Calculated properties

formula & space group & theory & result \\
\hline
CdBeTiSe4 & I-4 & DFT (PBEsol) & volume 24.5 Å³/atom \\
ScNiO3 & R-3c & DFT (PBEsol) & density of states within about 0.2 eV of the Fermi level 0.339 states/eV per atom; spin polarisation near the Fermi level -21.05 %; largest spin moment on one atom 0.493 μB \\